Simulation summary

Sb$_{3}$Se$_{4}$ [R$\bar{3}$m] by MN12-SX → calculated band gap 0.00 eV
Al$_{4}$S$_{4}$SeTe [C2/m] by DFT-HSE06 → calculated band gap 1.27 eV
VPt [P4/nmm], in the VNi lattice by LDA+SOC → calculated band gap 0.00 eV
Cs$_{2}$NaCrF$_{6}$ [Fm$\bar{3}$m] by GW (G0W0 from r²SCAN) → calculated band gap 7.05 eV
Ca2OsBiO6 [R-3], -3% biaxial strain in the (0001) plane, other dimensions held by DFT-HSE06 → calculated band gap 1.52 eV
Zn$_{2}$LaBiO$_{6}$ [R$\bar{3}$] by N12 → calculated band gap 2.06 eV
Li$_{2}$YbErF$_{8}$ [I$\bar{4}$] by r²SCAN0 (remark: 4f levels left out) → calculated band gap 10.19 eV
Y3Sc3In2N8 [P2/m] by TASK → calculated band gap 1.66 eV